Calculated properties

- Cu6SeS5 (P3m1, No. 156), P = 1.5 GPa: PBE atomic volume 17.4 A^3/atom
- In3AlN4 (Cm, No. 8), -2.25% (010) biaxial strain, out-of-plane dimension fixed: HSE06 calculated band gap 1.70 eV
- In3Al2P5 (R3m): GFN1-xTB (tight binding) elastic modulus C44 24.88 GPa, Poisson's ratio (Voigt–Reuss–Hill average) 0.318, Vickers hardness predicted by an empirical model 4.245 GPa, longitudinal sound velocity v_l (polycrystalline) 5.276 km s⁻¹, polycrystalline shear wave velocity 2.726 km s⁻¹, Debye temperature (elastic) 313.7 K
- Rb5Cl4I (P4/mmm, No. 123), P = 1.5 GPa: GW (G₀W₀@PBEsol) calculated band gap 6.41 eV
- MoSSe (P-6m2, No. 187), +2% (0001) biaxial strain, out-of-plane dimension fixed: PBE+D3(BJ) lowest optical-branch frequency at the BZ center (negative for an imaginary mode) 28.81 cm-1
- Zn5Ni5CdCa (P3m1, No. 156): PBEsol atomic volume 14.3 A^3/atom
- VNbTi2N4 (R3m, No. 160): TPSS N(E) within ~0.2 eV of E_F 0.516 states/eV per atom
- Ga4Ni (I4/mmm, No. 139): WC N(E) within ~0.2 eV of E_F 0.416 states/eV per atom
- CoMo2Sr3O9 (Cmcm, No. 63): PBE+U lattice parameter a 5.808 angstrom, cell parameter along the b axis 9.914 angstrom, lattice parameter c 13.91 angstrom
- VIn2PO8 (Amm2, No. 38), +1.2% equibiaxial strain in (001): MS2 electron effective mass 0.53 m₀
- VLi5F8 (Cmmm, No. 65): r²SCAN net magnetic moment μ 0.14 Bohr magnetons per atom
- Mo2W3Ta (Cm, No. 8), -1% strain applied along the [010] axis: PBEsol atomic volume 15.8 A^3/atom